First-principles data

According to r2SCAN with spin–orbit coupling, ScCo4Zn8 (space group I4/mmm, tetragonal) has a magnetic anisotropy constant K of 0.15 MJ/m³, an E_MAE of 0.040 meV per magnetic atom, a magnetocrystalline anisotropy field μ₀H_A of 0.96 T, a hardness parameter κ of 1.13 and a theoretical maximum energy product of 29 kJ/m³.

At the r2SCAN with spin–orbit coupling level, FeRh3Ga2 (space group P-3m1) shows a magnetic anisotropy constant K of -0.64 MJ/m³ and an E_MAE of -0.32 meV per magnetic atom.

At the r2SCAN with spin–orbit coupling level, Fe12GaSi3 (space group R-3m, rhombohedral) shows a magnetic anisotropy constant K of 0.40 MJ/m³, an E_MAE of 0.038 meV per magnetic atom, a magnetocrystalline anisotropy field μ₀H_A of 0.57 T, a hardness parameter κ of 0.40 and a theoretical maximum energy product of 540 kJ/m³.

According to r2SCAN with spin–orbit coupling, K2CrH5 (space group P4/mmm) has a magnetic anisotropy constant K of -0.039 MJ/m³ and an E_MAE of -0.031 meV per magnetic atom.

According to r2SCAN with spin–orbit coupling, MnRh5Ga4 (space group P4/mmm, tetragonal) has a magnetic anisotropy constant K of -0.032 MJ/m³ and an E_MAE of -0.027 meV per magnetic atom.

At the r2SCAN with spin–orbit coupling level, ScCoNiSi2 (space group I-4m2, tetragonal) shows a magnetic anisotropy constant K of -0.17 MJ/m³ and an E_MAE of -0.073 meV per magnetic atom.

At the r2SCAN with spin–orbit coupling level, VNi9Ga2 (space group P4/mmm, tetragonal) shows a magnetic anisotropy constant K of -0.021 MJ/m³ and an E_MAE of -0.0035 meV per magnetic atom.

According to r2SCAN with spin–orbit coupling, Mg3CrRh4 (space group P4/mmm) has a magnetic anisotropy constant K of 0.14 MJ/m³ and an E_MAE of 0.10 meV per magnetic atom.

At the r2SCAN with spin–orbit coupling level, Ti3Mn2Cu (space group P4/mmm, tetragonal) shows a magnetic anisotropy constant K of -0.11 MJ/m³ and an E_MAE of -0.031 meV per magnetic atom.

According to r2SCAN with spin–orbit coupling, MnAg2Au (space group I4/mmm) has a magnetic anisotropy constant K of 0.33 MJ/m³ and an E_MAE of 0.14 meV per magnetic atom.

According to r2SCAN with spin–orbit coupling, LaCoGaN (space group P4/nmm) has a magnetic anisotropy constant K of 0.052 MJ/m³ and an E_MAE of 0.021 meV per magnetic atom.

At the r2SCAN with spin–orbit coupling level, YCoAl2 (space group Cmmm, orthorhombic) shows a magnetic anisotropy constant K of 0.19 MJ/m³ and an E_MAE of 0.085 meV per magnetic atom.

At the r2SCAN with spin–orbit coupling level, TiFe3 (space group Cmcm) shows a magnetic anisotropy constant K of 0.31 MJ/m³, an E_MAE of 0.033 meV per magnetic atom, a magnetocrystalline anisotropy field μ₀H_A of 0.62 T, a hardness parameter κ of 0.49 and a theoretical maximum energy product of 324 kJ/m³.

According to r2SCAN with spin–orbit coupling, Sc3Ni8Ag (space group R3m, rhombohedral) has a magnetic anisotropy constant K of -0.0008 MJ/m³.

According to r2SCAN with spin–orbit coupling, MgV(CO3)2 (space group R-3, rhombohedral) has a magnetic anisotropy constant K of 0.032 MJ/m³ and an E_MAE of 0.019 meV per magnetic atom.

At the r2SCAN with spin–orbit coupling level, VNi12Ga3 (space group P4/mmm, tetragonal) shows a magnetic anisotropy constant K of 0.18 MJ/m³ and an E_MAE of 0.040 meV per magnetic atom.

According to r2SCAN with spin–orbit coupling, Fe5Si (space group P-3m1, trigonal) has a magnetic anisotropy constant K of 1.19 MJ/m³, an E_MAE of 0.10 meV per magnetic atom, a magnetocrystalline anisotropy field μ₀H_A of 1.4 T, a hardness parameter κ of 0.58 and a theoretical maximum energy product of 871 kJ/m³.

According to r2SCAN with spin–orbit coupling, Ti3VFe8 (space group R3m, rhombohedral) has a magnetic anisotropy constant K of 0.20 MJ/m³, an E_MAE of 0.022 meV per magnetic atom, a magnetocrystalline anisotropy field μ₀H_A of 0.53 T, a hardness parameter κ of 0.53 and a theoretical maximum energy product of 173 kJ/m³.

According to r2SCAN with spin–orbit coupling, Ba3Fe2RhO9 (space group P63mc, hexagonal) has a magnetic anisotropy constant K of 0.56 MJ/m³ and an E_MAE of 0.23 meV per magnetic atom.

At the r2SCAN with spin–orbit coupling level, Mn2Co2IrPtGa2 (space group P-4m2) shows a magnetic anisotropy constant K of -1.04 MJ/m³ and an E_MAE of -0.17 meV per magnetic atom.

According to r2SCAN with spin–orbit coupling, VZn2 (space group Cmcm, orthorhombic) has a magnetic anisotropy constant K of 0.0034 MJ/m³ and an E_MAE of 0.0009 meV per magnetic atom.

According to r2SCAN with spin–orbit coupling, MnNi3Cu4 (space group C2/m) has a magnetic anisotropy constant K of 0.058 MJ/m³ and an E_MAE of 0.033 meV per magnetic atom.

At the r2SCAN with spin–orbit coupling level, Ni12CuSn3 (space group P4/mmm, tetragonal) shows a magnetic anisotropy constant K of 0.054 MJ/m³ and an E_MAE of 0.013 meV per magnetic atom.

At the r2SCAN with spin–orbit coupling level, FeAl3 (space group Cmcm, orthorhombic) shows a magnetic anisotropy constant K of 0.12 MJ/m³ and an E_MAE of 0.041 meV per magnetic atom.